Simulation summary

Sc2O2Se in P63/mmc by r2SCAN => energy of formation -3.23 eV per atom
olivine LiNiAsO4 by r2SCAN+U => isochoric specific heat at 298 K 0.627 J/(g K)
Li2CN2 in I4/mmm, valence-band holes by HSE06 with spin–orbit coupling => highest power factor over relaxation time (300 K) 14 ×10¹⁰ W/(m K² s), highest power factor over relaxation time (600 K) 37 ×10¹⁰ W/(m K² s), highest power factor over relaxation time (900 K) 61 ×10¹⁰ W/(m K² s)
Zn2FeSbO6 in R3 by r2SCAN+U => mean on site force constant (Zn) 151 N/m, mean on site force constant (Fe) 224 N/m, mean on site force constant (Sb) 560 N/m, mean on site force constant (O) 213 N/m
SbAsTeSe2 in R3m by r2SCAN+rVV10 => mean on site force constant (Sb) 79 N/m, mean on site force constant (As) 67 N/m, mean on site force constant (Te) 82 N/m, mean on site force constant (Se) 68 N/m
YAlCO in P63mc by r2SCAN => powder d 16.6 pm/V, largest d with pump and harmonic polarised alike 30.1 pm/V, Miller ratio 0.088 pm/V
ZnIr2S4 in Fd-3m, conduction-band electrons by HSE06 with spin–orbit coupling => highest power factor over relaxation time (300 K) 28 ×10¹⁰ W/(m K² s), highest power factor over relaxation time (600 K) 85 ×10¹⁰ W/(m K² s), highest power factor over relaxation time (900 K) 140 ×10¹⁰ W/(m K² s)
YAlSe3 in Cmc21, at 300 K by r2SCAN+rVV10 => frequency below which heat is carried in 100 nm grains (50%) 50 cm-1, frequency below which heat is carried in 100 nm grains (90%) 130 cm-1
Na2MgSiO4 in Pc, at 300 K by r2SCAN => lattice thermal conductivity (a) 5.7 W/(m K), lattice thermal conductivity (b) 5.0 W/(m K), lattice thermal conductivity (c) 6.7 W/(m K)
CdGaSbTe in R3m, at 300 K by r2SCAN+rVV10 => frequency below which heat is carried in 100 nm grains (50%) 50 cm-1, frequency below which heat is carried in 100 nm grains (90%) 100 cm-1
Na2Cu2Si4O11 in P-1 by r2SCAN => isochoric specific heat at 298 K 0.693 J/(g K)
BaP3 in C2/m by r2SCAN with spin–orbit coupling (remark: The undoped crystal's own electrons and holes change the coefficient by 10 μV/K or more up to 10¹⁸ per cm³ at 600 K and up to 10¹⁹ at 900 K, and the second set's often at heavier doping and lower temperature too. Those values, of which some even have their sign reversed, hang on the gap, and on giving electrons and holes the same relaxation time. r2SCAN usually makes a gap too narrow. HSE06 gives these bands a gap of 1.16 eV) => undoped carriers of each sign (600 K) 6.3e+16 per cm³, undoped carriers of each sign (900 K) 1.6e+18 per cm³
CaNbSi2O7 in C2 by r2SCAN and HSE06 => largest longitudinal e 0.59 C/m², largest longitudinal d 4.4 pC/N, largest shear d 9.7 pC/N, size of hydrostatic d 1.5 pC/N, largest longitudinal g 43.8 mV m/N, largest thickness coupling k2 1.6 %
Y3BiO6 in Cmc21, valence-band holes by HSE06 with spin–orbit coupling => Seebeck coefficient at 900 K (doping 1e+18 per cm³) 699 μV/K, Seebeck coefficient at 900 K (doping 1e+19 per cm³) 501 μV/K, Seebeck coefficient at 900 K (doping 1e+20 per cm³) 305 μV/K, Seebeck coefficient at 900 K (doping 1e+21 per cm³) 128 μV/K
NaLiYb2F8 in Cmcm by r2SCAN (remark: without LO-TO splitting) => top optical phonon 580 cm⁻¹
6H-ZnS in P63mc by r2SCAN => highest mode slope 5.0 cm-1/GPa, highest mode Gruneisen parameter 1.16, least Gruneisen parameter of modes from 50 cm-1 -1.1, bulk modulus 78 GPa [expt.: ZnS (sphalerite, F-43m): bulk modulus 75.2 GPa]
Zn2TeS in P-4m2, conduction-band electrons by r2SCAN with spin–orbit coupling => Seebeck coefficient at 900 K (doping 1e+18 per cm³) -420 μV/K, Seebeck coefficient at 900 K (doping 1e+19 per cm³) -231 μV/K, Seebeck coefficient at 900 K (doping 1e+20 per cm³) -93 μV/K
Al2Se3 in Cc by r2SCAN => rms displacement at 298 K (Al, a) 0.105 Å, rms displacement at 298 K (Al, b) 0.104 Å, rms displacement at 298 K (Al, c) 0.101 Å, rms displacement at 298 K (Se, a) 0.110 Å, rms displacement at 298 K (Se, b) 0.108 Å, rms displacement at 298 K (Se, c) 0.114 Å
chalcopyrite CuAlS2 by r2SCAN => specific heat at 300 K 0.564 J/(g K)
cristobalite-type BAsO4 in I-4 by r2SCAN => isochoric specific heat at 298 K 0.581 J/(g K)
NaAg(NO2)2 in Fdd2 by r2SCAN => highest phonon frequency 1380 cm-1, highest longitudinal phonon frequency at gamma 1380 cm-1, mean phonon frequency 408 cm-1, Debye temperature of the mean phonon frequency 783 K, widest phonon gap 485 cm-1, zero point energy 75.9 meV/atom
defect chalcopyrite ZnGa2Te4, conduction-band electrons by r2SCAN with spin–orbit coupling => Seebeck coefficient at 600 K (doping 1e+18 per cm³) -567 μV/K, Seebeck coefficient at 600 K (doping 1e+19 per cm³) -372 μV/K, Seebeck coefficient at 600 K (doping 1e+20 per cm³) -199 μV/K, Seebeck coefficient at 600 K (doping 1e+21 per cm³) -81 μV/K
Ba3P14 in P21/c, valence-band holes by r2SCAN with spin–orbit coupling => Seebeck coefficient at 900 K (doping 1e+18 per cm³) 760 μV/K, Seebeck coefficient at 900 K (doping 1e+19 per cm³) 562 μV/K, Seebeck coefficient at 900 K (doping 1e+20 per cm³) 364 μV/K, Seebeck coefficient at 900 K (doping 1e+21 per cm³) 171 μV/K
Mg15ZnO16 in P4/mmm by r2SCAN => rms displacement along one axis at 0 K (Mg) 0.047 Å, rms displacement along one axis at 0 K (Zn) 0.039 Å, rms displacement along one axis at 0 K (O) 0.051 Å
CuMgGeO4 in Imma by r2SCAN => nearest neighbours (Ge–O) 1.91 Å, nearest neighbours (Cu–O) 1.97 Å, nearest neighbours (Mg–O) 1.99 Å
K2S5 in P212121, valence-band holes by HSE06 with spin–orbit coupling => Seebeck coefficient at 900 K (doping 1e+18 per cm³) 760 μV/K, Seebeck coefficient at 900 K (doping 1e+19 per cm³) 562 μV/K, Seebeck coefficient at 900 K (doping 1e+20 per cm³) 364 μV/K, Seebeck coefficient at 900 K (doping 1e+21 per cm³) 170 μV/K
Ca4Mg4Fe3H22 in P-43m by r2SCAN => calculated least direct gap 2.00 eV
BiVO4 in Pbcn, holes by r2SCAN with spin–orbit coupling => Seebeck coefficient at 300 K (doping 1e+18 per cm³) 616 μV/K, Seebeck coefficient at 300 K (doping 1e+19 per cm³) 418 μV/K, Seebeck coefficient at 300 K (doping 1e+20 per cm³) 233 μV/K, Seebeck coefficient at 300 K (doping 1e+21 per cm³) 95 μV/K
CoTe in P63/mmc by r2SCAN => states at Fermi level with spin-orbit coupling 0.30 per eV per atom
KBiSe2 in R-3m, at 300 K by r2SCAN+rVV10 => frequency below which heat is carried in 100 nm grains (50%) 60 cm-1, frequency below which heat is carried in 100 nm grains (90%) 126 cm-1
PbBiO(AsO4) in C2/m by r2SCAN (remark: has imaginary modes) => electronic permittivity 4.68, refractive index 2.16, birefringence 0.114, reflectance below the gap 0.135, electronic polarisability 15.8 Å³ per formula unit, highest polar longitudinal frequency 878 cm-1
PbTiO3 in P21/m by r2SCAN => static permittivity 25.7 [expt.: PbTiO3 (phase not stated): static permittivity 200 (approximate, ceramic with PbTiO3 main phase)]